## rhombohedral Cu2Pd4SiY (R-3m), -1.5% isotropic strain within the (0001) plane
PET-OMat-S (machine-learned potential) results
E_strained − E_unstrained: 4.028 meV per atom
average of the two in-plane principal stresses (tension taken as positive): -2.635 GPa